DFT results

r²SCAN+rVV10 predicts that the palladium gold fluoride PdAuF6 (#2) has a largest phonon frequency in the Brillouin zone of 627 cm-1, a maximum longitudinal phonon frequency at the Gamma point of 627 cm-1, a mean vibrational frequency of 277 cm-1, a Debye temperature ΘD based on the mean phonon frequency ⟨ω⟩ of 531 K, a width of the largest phonon bandgap of 65 cm-1 and a zero-point energy of 51.5 meV per atom.
r2SCAN meta-GGA gives Tb3ONSe2 (#12) a largest phonon frequency in the Brillouin zone of 671 cm-1, a maximum longitudinal phonon frequency at the Gamma point of 670 cm-1, a mean vibrational frequency of 222 cm-1, a Debye temperature ΘD based on the mean phonon frequency ⟨ω⟩ of 427 K, a width of the largest phonon bandgap of 102 cm-1 and a zero-point energy of 41.4 meV per atom.
r2SCAN meta-GGA predicts that CaMgSnO4 (Imma) has a largest phonon frequency in the Brillouin zone of 701 cm-1, a maximum longitudinal phonon frequency at the Gamma point of 701 cm-1, a mean vibrational frequency of 353 cm-1, a Debye temperature ΘD based on the mean phonon frequency ⟨ω⟩ of 677 K, a width of the largest phonon bandgap of 0 cm-1 and a zero-point energy of 65.6 meV per atom.
r2SCAN meta-GGA predicts that FeAl6 intermetallic (#63) has a largest phonon frequency in the Brillouin zone of 466 cm-1, a mean vibrational frequency of 258 cm-1, a Debye temperature ΘD based on the mean phonon frequency ⟨ω⟩ of 494 K, a width of the largest phonon bandgap of 0 cm-1, a zero-point energy of 47.9 meV per atom and a cV(298 K) of 0.698 J g⁻¹ K⁻¹.
r²SCAN+U predicts that Co2(AsO4)Cl (P21/m) has a largest phonon frequency in the Brillouin zone of 979 cm-1, a maximum longitudinal phonon frequency at the Gamma point of 976 cm-1, a mean vibrational frequency of 343 cm-1, a Debye temperature ΘD based on the mean phonon frequency ⟨ω⟩ of 659 K, a width of the largest phonon bandgap of 172 cm-1 and a zero-point energy of 63.9 meV per atom.
r2SCAN meta-GGA gives Sc2(CN2)3 (#167) a largest phonon frequency in the Brillouin zone of 2275 cm-1, a mean vibrational frequency of 605 cm-1, a Debye temperature ΘD based on the mean phonon frequency ⟨ω⟩ of 1161 K, a width of the largest phonon bandgap of 673 cm-1, a zero-point energy of 112.6 meV per atom and a cV(298 K) of 0.831 J g⁻¹ K⁻¹.
r2SCAN meta-GGA gives the silver aluminum chromium selenide AgAlCr4Se8 (#216) a largest phonon frequency in the Brillouin zone of 331 cm-1, a maximum longitudinal phonon frequency at the Gamma point of 330 cm-1, a mean vibrational frequency of 182 cm-1, a Debye temperature ΘD based on the mean phonon frequency ⟨ω⟩ of 348 K, a width of the largest phonon bandgap of 22 cm-1 and a zero-point energy of 33.8 meV per atom.
r2SCAN meta-GGA predicts that Sc6Pd7Al16 intermetallic (#225) has a largest phonon frequency in the Brillouin zone of 378 cm-1, a mean vibrational frequency of 216 cm-1, a Debye temperature ΘD based on the mean phonon frequency ⟨ω⟩ of 415 K, a width of the largest phonon bandgap of 16 cm-1, a zero-point energy of 40.2 meV per atom and a cV(298 K) of 0.452 J g⁻¹ K⁻¹.
r2SCAN meta-GGA predicts that Cu2CdSiS4 (#31) has a largest phonon frequency in the Brillouin zone of 537 cm-1, a maximum longitudinal phonon frequency at the Gamma point of 537 cm-1, a mean vibrational frequency of 227 cm-1, a Debye temperature ΘD based on the mean phonon frequency ⟨ω⟩ of 435 K, a width of the largest phonon bandgap of 101 cm-1 and a zero-point energy of 42.2 meV per atom.
r2SCAN meta-GGA predicts that YWN3 (Pm) has a largest phonon frequency in the Brillouin zone of 1017 cm-1, a maximum longitudinal phonon frequency at the Gamma point of 1017 cm-1, a mean vibrational frequency of 396 cm-1, a Debye temperature ΘD based on the mean phonon frequency ⟨ω⟩ of 759 K, a width of the largest phonon bandgap of 79 cm-1 and a zero-point energy of 73.6 meV per atom.